Simulation summary

r²SCAN gives LaPt2 (space group P6/mmm) a spin contribution to the total magnetic moment with SOC of 0.00 μB per formula unit.
r²SCAN predicts that Ba5PdAu (space group C2/c) has a spin contribution to the total magnetic moment with SOC of 0.63 μB per formula unit.